Calculated properties

Formula; Symmetry; System; Theory; Remark; Result
bare Ni(111); -; ordered monolayer of the alkyne C10H18 (R-C≡CH → RCC* + ½ H2, R = octyl), 4.81 molecules per nm², 1 per cell; rev-vdW-DF2; this kind of calculation missed its lab check; coating thickness t (highest atom of the surface before coating to highest atom of the monolayer, H ignored) 10.9 Å
Ge-Ge + O complex at a regular bond near the nitrided GeO₂/Ge(001) interface; -; 1.1 Å from interface 2 on the Ge side; HSE; "one site in one model; the defect moves or rebonds away from this site"; "net spin moment, q = 0 0.00 μB; closest-neighbor bond length of the O atom, to Ge, charge state 0 1.753 Å; IAO atomic charge of O for the defect in charge state 0 -0.79 e"
bixbyite In₂O₃; -; Ir_In center, charge +1, spin 1/2, on the In site with 6 O at a mean 2.18 Å, about Ci symmetry, nucleus: In with 6 O at 2.13 to 2.26 Å, 3.35 Å from the atom with the most spin, mean of 2 alike; HSE; the isotropic part lacks core polarization; "isotropic hyperfine coupling constant a_iso for ¹¹⁵In -19.6 MHz; b(¹¹⁵In) (A∥ = a + 2b) 0.32 MHz"
Al₃Sc; Pm3̄m; random distribution of Ga on the Al sublattice, Al-site fraction 8%, overall site fraction 5.8/100, no phonons, direction-averaged; LDA + Kubo-Greenwood on PBEsol geometries; "the extrapolation to zero broadening is over 20% unsure; may be somewhat high, as the method gives the perfect crystal a resistivity too"; "residual electrical resistivity 1.7 μΩ cm; residual electrical resistivity normalized by defect concentration 0.29 μΩ cm per % of sites"
a-In–Ga–Zn–O with cation ratio In:Ga:Zn = 2:1:3; -; "O atom (neighbours Zn at 1.87 Å (which has 3 O), Zn at 1.98 Å (4 O), Zn at 2.04 Å (4 O), Zn at 2.07 Å (5 O); 2.93 Å from the defect) at an O vacancy (charge +2; the missing O was bonded to 2 Ga and 1 Zn; nearest metals Ga at 1.4 Å, Zn at 2.2 Å, Ga at 2.5 Å, Zn at 2.7 Å and Zn at 2.8 Å), smeared by 1 eV, energy axis anchored to the peak position measured for ZnO"; LAK with a full core hole on r²SCAN geometries; "such values missed their lab check; a learned potential made the glass; includes a lasting rearrangement of the glass"; "O K-edge absorption onset at a cross section of 0.25 Mb 531.96 eV; center of gravity of the O K-edge absorption from 528 to 548 eV 538.57 eV; photon energy of the 1st of 3 absorption maxima at the oxygen K edge 533.4 eV; position of the 2nd of 3 oxygen K-edge absorption peaks 535.8 eV; oxygen K-edge NEXAFS peak position (3rd peak out of 3) 543.5 eV"
Mo₂C; Pbcn; Ir_C center, element-rich limits at μ_i = μ_i(pure element) or where a vacancy formation energy reaches zero, other compounds neglected; optB86b-vdW on r²SCAN geometries; not checked against measurements; "Ir impurity formation energy in the Mo-rich limit, referenced to bulk Ir 4.50 eV; Ir impurity formation energy in the C-rich limit, referenced to bulk Ir 5.06 eV"
gaseous MoCl(NMe2); -; name: chloro(dimethylamido)molybdenum; G0W0@ωB97X-D3(BJ)//ωB97X-D3(BJ); not checked against measurements; "E_B of occupied level 19 (numbered from the HOMO, degenerate levels grouped) 16.3 eV; E_B of occupied level 20 (numbered from the HOMO, degenerate levels grouped) 20.5 eV; E_B of occupied level 21 (numbered from the HOMO, degenerate levels grouped) 23.4 eV; E_B of occupied level 22 (numbered from the HOMO, degenerate levels grouped) 23.4 eV; E_B of occupied level 23 (numbered from the HOMO, degenerate levels grouped) 27.8 eV"
bare tetragonal SrTiO3(001), TiO2-ended; -; ordered monolayer of the alcohol C4H10O (R-OH → RO* + H*, R = butyl, H* on a surface anion), packing density 4.95 molecules/nm², 3 per supercell; optB88-vdW on rev-vdW-DF2 geometries; "this kind of calculation missed its lab check; such changes were mostly too negative; protons moved, so the layer isn't quite the equation's product"; work function change upon coating (vacuum level shift, no band bending) -1.26 eV
reaction Mo(N(CH3)2)4* → Mo(CH3NCH2)(N(CH3)2)3* + H* on Si-terminated tetragonal MoSi2(112) precovered with 6.1 Cl per nm²; -; in-plane cell area 1.65 nm²; r²SCAN+rVV10//rev-vdW-DF2; "the same calculation in rev-vdW-DF2 missed its lab check on clean surfaces' barriers; the surface itself rearranges; the layer rearranges into a higher form than its reference, and a lower one may exist; the search may have missed a lower arrangement of the layer; may include a further rebuilding of the surface; any barrier to entering the layer is left out"; E_TS − E(gas-phase reactant) -0.89 eV
S on O's site near the interface of amorphous HfO2 on monolayer MoS2; -; 1.4 Å into the amorphous HfO2 from interface 2, at a site bonded to 3 Hf; TASK; "one site in one model; a nearby site is lower; a lower state of another sort isn't counted; includes a wider rearrangement of the stack; its depth differs with its charge; the same calculation in HSE06 missed its lab check"; U_eff = E(q+1) + E(q−1) − 2E(q) at q = +3 -1.03 eV
CaF2; Fm-3m; interstitial Cl, in the lowest form on its migration path; GGA-PBEsol; not checked against measurements; "lowest of the three principal elastic dipole components, charge +1, Fermi level pinned to the VBM (positive = lattice dilation) 8.2 eV; middle principal elastic dipole moment at charge +1, Fermi level at VBM (sign convention: positive expands the crystal) 16.6 eV; most positive principal value of the elastic dipole tensor for charge state +1, Fermi level pinned at the VBM (positive for an expansive defect) 19.0 eV"
interstitial H near the interface of amorphous Al2O3 on SnO(001); -; 5.3 Å into SnO from interface 2, bonded to 1 O in charge state +1 and to 2 Sn in charge state -1; HSE06+D3(BJ); one site in one model; "net spin moment, q = 0 1 μB; closest-neighbor bond length of the H atom, to Sn, charge state 0 1.962 Å; IAO atomic charge of H for the defect in charge state 0 -0.17 e; highest Hirshfeld atomic spin density, on Sn, q = 0 0.19 μB"
a-GaZnO (Ga:Zn = 2:1); -; "O atom (bonded to 1 Ga and 2 Zn; 2.41 Å from the defect) at interstitial H (charge -1; as H on metal; nearest metals Zn at 1.6 Å, Zn at 1.7 Å, Zn at 2.8 Å, Ga at 3.0 Å and Zn at 3.1 Å)"; HSE06 on r²SCAN geometries; "such values missed their lab check; a learned potential made the glass; usually not the lowest form at this charge"; C_Q (e²qQ/h) of ¹⁷O 6.15 MHz
Pt; Fm-3m; free-standing 1.13 nm thick (111) film, 5 atomic layers, with 7.5 F atoms/nm² adsorbed in an ordered layer on the top face; GGA-PBEsol; -; "perpendicular offset Δz of F above the highest-lying atom of the film 1.93 Å; shortest F–Pt adsorbate–substrate distance 1.93 Å"
wet chemical oxidation of the Si-Si bond in silicon (cluster model SiHF₂-SiH₃) by aqueous ClO⁻; -; extra explicit H2O: 3, etchant: 1 mol/L, path: alternative to lowest found, mechanism: multistep oxidation; ωB97M-V/C-PCM//B3LYP-D4; "this method missed its lab check; rough, as a constrained structure stands in for a saddle; only the oxidant's O transfer was searched, and its Cl transfer may be much faster"; Δ‡G at 25 °C (greatest increase from the reactants or any preceding local minimum) 50.9 kJ/mol
adlayer of atomic O on Al/Cu-terminated η2-CuAl(001) (axes b < c < a); -; in-plane cell area 1.23 nm²; rev-vdW-DF2; "not checked against measurements; the surface itself rearranges"; ΔE_f per adsorbate at 8.1 nm^-2 vs. O₂(g), mean -4.00 eV